Calculated properties

## InGaZnO4 (amorphous), O atom (bonded to 1 Ga and 2 Zn at 1.87 to 2.05 Å), undefected host, quenched structure no. 4
r²SCAN with semicore states results
remark: such values missed their lab check; a learned potential made the glass
quadrupole coupling C_Q of ¹⁷O: 3.30 MHz